{"formula": "reaction Ru(dmbd)(CO)3(g) + H2(g) → Ru(s) + 3 C2H4(g) + 3 CO(g)", "case": "dmbd: 2,3-dimethylbutadiene", "xc": "optB88-vdW//rev-vdW-DF2", "remark": "this method missed its lab check, putting depositions too far uphill", "electronic energy of reaction [eV]": 3.98, "reaction Gibbs energy at 200 °C with all gaseous species at partial pressures of 1 bar [eV]": 0.77, "reaction Gibbs energy at 300 °C with all gaseous species at partial pressures of 1 bar [eV]": 0.15, "reaction Gibbs energy at 400 °C with all gaseous species at partial pressures of 1 bar [eV]": -0.47}